DFT results

Mg1 S1 Se1 Zn1 (P3m1)
functional: r2SCAN meta-GGA
shear modulus: 23.5 GPa
Young's modulus: 62.5 GPa
Poisson ratio: 0.33
density: 3.66 g/cm³
hydrostatic bulk modulus: 60.4 GPa
universal anisotropy index: 0.24

La4 O30 Si4 Ti9 (C2/m)
functional: r2SCAN+U
shear modulus: 70.3 GPa
Young's modulus: 183 GPa
Poisson ratio: 0.30
density: 4.72 g/cm³
hydrostatic bulk modulus: 147 GPa
universal anisotropy index: 0.57

Hf1 Ir1 O6 Sr2 (Fm-3m)
functional: r2SCAN meta-GGA
shear modulus: 88.3 GPa
Young's modulus: 229 GPa
Poisson ratio: 0.30
density: 8.18 g/cm³
hydrostatic bulk modulus: 190 GPa
universal anisotropy index: 0.73

Fe9 Nb2 Sc1 (R-3m)
functional: r2SCAN meta-GGA
shear modulus: 90.6 GPa
Young's modulus: 228 GPa
Poisson ratio: 0.26
density: 7.46 g/cm³
hydrostatic bulk modulus: 159 GPa
universal anisotropy index: 0.13

Ru1 Sb2 Sc6 (P-62m)
functional: r2SCAN meta-GGA
shear modulus: 42.3 GPa
Young's modulus: 108 GPa
Poisson ratio: 0.28
density: 5.09 g/cm³
hydrostatic bulk modulus: 80.8 GPa
universal anisotropy index: 0.32

La2RhSi2 (C2/m)
functional: r2SCAN meta-GGA
shear modulus: 27.9 GPa
Young's modulus: 74.8 GPa
Poisson ratio: 0.34
density: 6.21 g/cm³
hydrostatic bulk modulus: 76.7 GPa
universal anisotropy index: 0.57

La1 Sr4 Te5 (I4/mmm)
functional: r2SCAN+rVV10
shear modulus: 24.7 GPa
Young's modulus: 61.7 GPa
Poisson ratio: 0.25
density: 5.19 g/cm³
hydrostatic bulk modulus: 41.0 GPa
universal anisotropy index: 1.5

Ca4 N2 S1 (Cmcm)
functional: r2SCAN meta-GGA
shear modulus: 41.3 GPa
Young's modulus: 104 GPa
Poisson ratio: 0.26
density: 2.76 g/cm³
hydrostatic bulk modulus: 71.5 GPa
universal anisotropy index: 0.26

La2 Ni1 O6 Ru1 (P21/c)
functional: r2SCAN+U
shear modulus: 53.1 GPa
Young's modulus: 144 GPa
Poisson ratio: 0.36
density: 7.19 g/cm³
hydrostatic bulk modulus: 164 GPa
universal anisotropy index: 0.49

Cu1 Li2 Sn1 (F-43m)
functional: r2SCAN meta-GGA
shear modulus: 36.6 GPa
Young's modulus: 90.6 GPa
Poisson ratio: 0.24
density: 5.32 g/cm³
hydrostatic bulk modulus: 58.0 GPa
universal anisotropy index: 1.9

K2SeBr6 (potassium hexabromoselenate) (Fm-3m)
functional: r2SCAN+rVV10
shear modulus: 9.5 GPa
Young's modulus: 24.4 GPa
Poisson ratio: 0.28
density: 3.81 g/cm³
hydrostatic bulk modulus: 18.8 GPa
universal anisotropy index: 0.59
experiment: bulk modulus 16.7 GPa

Pt3Cd (Pm-3m)
functional: r2SCAN meta-GGA
shear modulus: 55.4 GPa
Young's modulus: 153 GPa
Poisson ratio: 0.38
density: 18.1 g/cm³
hydrostatic bulk modulus: 211 GPa
universal anisotropy index: 0.64

Ir1 La1 Ti1 (P4/nmm)
functional: r2SCAN meta-GGA
shear modulus: 17.5 GPa
Young's modulus: 49.8 GPa
Poisson ratio: 0.42
density: 9.40 g/cm³
hydrostatic bulk modulus: 102 GPa
universal anisotropy index: 1.6

Ca1 Sn3 Te4 (Cmmm)
functional: r2SCAN+rVV10
shear modulus: 27.3 GPa
Young's modulus: 68.2 GPa
Poisson ratio: 0.25
density: 5.86 g/cm³
hydrostatic bulk modulus: 45.3 GPa
universal anisotropy index: 2.4

Ge5 Se1 Y8 (I-4)
functional: r2SCAN meta-GGA
shear modulus: 35.9 GPa
Young's modulus: 92.1 GPa
Poisson ratio: 0.28
density: 5.58 g/cm³
hydrostatic bulk modulus: 71.0 GPa
universal anisotropy index: 0.20

Au2 Ba1 Ca1 Ga2 (P-3m1)
functional: r2SCAN meta-GGA
shear modulus: 18.9 GPa
Young's modulus: 50.9 GPa
Poisson ratio: 0.35
density: 7.95 g/cm³
hydrostatic bulk modulus: 54.4 GPa
universal anisotropy index: 0.37

demicheleite-(Br) (bismuth sulfide bromide)
functional: r2SCAN+rVV10
shear modulus: 13.2 GPa
Young's modulus: 33.9 GPa
Poisson ratio: 0.28
density: 6.50 g/cm³
hydrostatic bulk modulus: 24.6 GPa
universal anisotropy index: 0.93
experiment: density 6.83 g/cm³ (298 K, X-ray)

Ca1 Y4 (I4/m)
functional: r2SCAN meta-GGA
shear modulus: 19.1 GPa
Young's modulus: 48.2 GPa
Poisson ratio: 0.26
density: 3.75 g/cm³
hydrostatic bulk modulus: 33.5 GPa
universal anisotropy index: 2.1

Ca1 Mg5 Y4 (P4/mmm)
functional: r2SCAN meta-GGA
shear modulus: 24.1 GPa
Young's modulus: 60.2 GPa
Poisson ratio: 0.25
density: 3.02 g/cm³
hydrostatic bulk modulus: 39.9 GPa
universal anisotropy index: 2.4

HgZnSn2Sb4 (I-4)
functional: r2SCAN+rVV10
shear modulus: 23.3 GPa
Young's modulus: 60.2 GPa
Poisson ratio: 0.29
density: 6.30 g/cm³
hydrostatic bulk modulus: 47.9 GPa
universal anisotropy index: 0.65

BeGeAs2 (I-42d)
functional: r2SCAN meta-GGA
shear modulus: 58.4 GPa
Young's modulus: 140 GPa
Poisson ratio: 0.20
density: 4.86 g/cm³
hydrostatic bulk modulus: 76.9 GPa
universal anisotropy index: 0.29

Er1 Ru2 Si2 (I4/mmm)
functional: r2SCAN meta-GGA
shear modulus: 86.1 GPa
Young's modulus: 220 GPa
Poisson ratio: 0.28
density: 8.68 g/cm³
hydrostatic bulk modulus: 166 GPa
universal anisotropy index: 0.23

Ag2 Mg6 Pt1 (P-3m1)
functional: r2SCAN meta-GGA
shear modulus: 27.0 GPa
Young's modulus: 70.6 GPa
Poisson ratio: 0.31
density: 5.52 g/cm³
hydrostatic bulk modulus: 60.4 GPa
universal anisotropy index: 2.8

As3 Ga1 In2 (I-4m2)
functional: r2SCAN+rVV10
shear modulus: 33.0 GPa
Young's modulus: 84.5 GPa
Poisson ratio: 0.28
density: 5.54 g/cm³
hydrostatic bulk modulus: 64.0 GPa
universal anisotropy index: 0.57

Al1 O6 Sr2 Zr1 (Fm-3m)
functional: r2SCAN meta-GGA
shear modulus: 89.6 GPa
Young's modulus: 228 GPa
Poisson ratio: 0.27
density: 5.18 g/cm³
hydrostatic bulk modulus: 165 GPa
universal anisotropy index: 0.04

Ba3 Nb5 O15 (P4/mbm)
functional: r2SCAN meta-GGA
shear modulus: 98.8 GPa
Young's modulus: 249 GPa
Poisson ratio: 0.26
density: 5.82 g/cm³
hydrostatic bulk modulus: 169 GPa
universal anisotropy index: 0.38

Ge1 Te4 Zr1 (Cmc21)
functional: r2SCAN+rVV10
shear modulus: 20.0 GPa
Young's modulus: 48.6 GPa
Poisson ratio: 0.21
density: 6.23 g/cm³
hydrostatic bulk modulus: 25.6 GPa
universal anisotropy index: 0.94

Gd2 S5 Sn1 (Pbam)
functional: r2SCAN meta-GGA
shear modulus: 46.0 GPa
Young's modulus: 116 GPa
Poisson ratio: 0.26
density: 5.80 g/cm³
hydrostatic bulk modulus: 80.8 GPa
universal anisotropy index: 0.12
experiment: density 5.907 g/cm³ (orthorhombic, from X-ray cell)

Ho1 Rh1 Sn1 (P-62m)
functional: r2SCAN meta-GGA
shear modulus: 47.3 GPa
Young's modulus: 125 GPa
Poisson ratio: 0.33
density: 10.4 g/cm³
hydrostatic bulk modulus: 119 GPa
universal anisotropy index: 0.43

Ba3In2O6 (I4/mmm)
functional: r2SCAN meta-GGA
shear modulus: 41.8 GPa
Young's modulus: 110 GPa
Poisson ratio: 0.32
density: 6.41 g/cm³
hydrostatic bulk modulus: 99.9 GPa
universal anisotropy index: 0.93

K3 S3 Si1 (C2/m)
functional: r2SCAN+rVV10
shear modulus: 16.0 GPa
Young's modulus: 39.9 GPa
Poisson ratio: 0.25
density: 2.14 g/cm³
hydrostatic bulk modulus: 26.0 GPa
universal anisotropy index: 0.43

F8 Mg1 Sr1 Zn2 (Cmmm)
functional: r2SCAN meta-GGA
shear modulus: 31.7 GPa
Young's modulus: 85.1 GPa
Poisson ratio: 0.34
density: 4.19 g/cm³
hydrostatic bulk modulus: 89.6 GPa
universal anisotropy index: 3.5